First-principles data

Task: estimate the AK13 result for ordered Ba0.2Ca0.8Se in C2/m.
Answer: directionally averaged hole effective mass (harmonic mean) 0.643 m_0

Q: What does r2SCAN+rVV10 give for a (100)-oriented NiLaSiN surface in P4/nmm (7.6-Å-thick slab)?
A: The surface formation energy is 1.83 J/m².

Task: estimate the r2SCAN meta-GGA result for a neutral vacant selenium site (Va(Se)) (next to 2 Mo and 1 Pt) in a sheet of MoVPtSe6 (27-atom supercell, referenced to the pure elements).
Answer: E_form 1.19 eV

Task: estimate the r2SCAN meta-GGA result for InCu2 in Cmcm.
Answer: average DOS within approximately ±0.2 eV of the Fermi level 0.272 states/eV per atom

Q: What does HSE06 hybrid DFT give for the (010) surface of Ag2HgGeS3Se in Cm (15.9 Å film)?
A: The surface formation energy is 0.26 J/m².

Q: What does r2SCAN meta-GGA give for Ru2P3N in Pm?
A: The average DOS within approximately ±0.4 eV of the Fermi level is 0.162 states/eV per atom and the mixing energy relative to RuN2 and RuP2 in the Pnnm structure is 131.0 meV per atom.

Q: What does HISS give for the (001) surface of TaRh2 in Cmcm (3.9 Å film)?
A: The average DOS within approximately ±0.2 eV of the Fermi level is 0.837 states/eV per atom.

Task: estimate the rev-vdW-DF2 result for GaSi3C3N in Pm.
Answer: ΔEf -0.36 eV/atom

Q: What does r2SCAN meta-GGA give for Al6FeSi2 in P-62m?
A: The average volume per atom is 15.1 Å^3/atom.

Q: What does r2SCAN meta-GGA give for a platinum dopant on a nickel site (Pt(Ni)) in NiIr3 in P4/mmm (substituted fraction x = 1/8)?
A: The lattice parameter a is 2.704 Å, the lattice constant c is 7.383 Å, the average of the 12 shortest interatomic distances from the doping site is 2.673 Å and the volumetric strain based on volume per atom is 1.373 %.

Q: What does HSE06 hybrid DFT give for a (110) film of La4Sc (about 8 Å thick ({100} on the underlying cubic axes), with Y for the outermost La)?
A: The computed energy band gap is 0.00 eV.

Q: What does MACE-MPA-0 (machine-learned potential) give for BeCdPb2As4 in I-42m?
A: The ΔEf is 0.02 eV/atom.